Simulation summary

Within optB88-vdW//rev-vdW-DF2, the reaction CH3CC* → CH2CC* + H* on Mo(111) (remark: the same calculation in rev-vdW-DF2 missed its lab check) is found to have an activation barrier relative to the adsorbed reactant of 0.46 eV.
SiCl2N(C(CH3)(NCH3))(CH3)_ad → Me-amd_ad + SiCl2_ad at the (011) surface of IrSi (Si-terminated, axis convention b < a < c) (Me-amd: N,N'-dimethylacetamidinate) was studied in r2SCAN+rVV10//rev-vdW-DF2 (remark: the same calculation in rev-vdW-DF2 missed its lab check), where its activation barrier relative to the adsorbed reactant equals 0.49 eV.